DFT results

According to PBE+U, ScLa₂FeO₆ (space group No. 148) (remark: not the ground state) has a magnetic moment per atom of 0.50 μB per atom.
At the LDA level, orthorhombic chromium arsenide (1 0 0) (11.2 Å slab) (remark: doubtful: the cells may differ in a second way, such as a distortion that only some of them made, so their differences needn't come from the stated change) shows a magnetic moment per atom of 1.20 μB per atom.
According to WC, MoFe₂B₄ (0 0 1) (space group No. 71) (6.3 Å slab) has a magnetic moment per atom of 0.48 μB per atom.
At the r²SCAN level, Co₅Ge₂Si₃ (1 0 1) (space group No. 123) (10.8 Å slab) shows a magnetic moment per atom of 0.23 μB per atom.
According to GGA-PBE, a 2D form of Mn₂P₂S₃Te₃ (space group No. 8) (1L) has a magnetic moment per atom of 0.91 μB per atom.
At the GGA-PBE level, iron diantimonide (FeSb₂) (space group No. 58) shows a magnetic moment per atom of 0.32 μB per atom.
At the GGA-PBE level, Fe₂SeTe (112̄0) (space group No. 187) (8.0 Å slab) shows a magnetic moment per atom of 1.65 μB per atom.
According to HSE, K₂NiO₂ (space group No. 139) has a magnetic moment per atom of 0.40 μB per atom.
According to GGA-PBEsol, C40 vanadium disilicide (0001) (space group No. 181) (8.5 Å slab) has a magnetic moment per atom of 0.22 μB per atom.
According to LDA, CoNiCu₂ (space group No. 25) has a magnetic moment per atom of 0.47 μB per atom.
At the GGA-PBEsol level, CoAg (112̄0) (space group No. 166) (9.3 Å slab) shows a magnetic moment per atom of 0.86 μB per atom.
At the WC level, IrNiCu (space group P3m1) shows a magnetic moment per atom of 0.22 μB per atom.
According to GGA-PBE, LaGdPt₂Bi₂ (space group No. 115) has a magnetic moment per atom of 1.17 μB per atom.
According to r²SCAN+rVV10, HfCoSi (1 1 0) (space group No. 216) (4.1 Å slab) has a magnetic moment per atom of 0.08 μB per atom.
According to PBE+D3(BJ), a 2D form of VSn₂S₆ (space group No. 12) (1L) has a magnetic moment per atom of 0.11 μB per atom.
According to LDA, a 2D form of Cr₂Si₂Te₅S has a magnetic moment per atom of 0.60 μB per atom.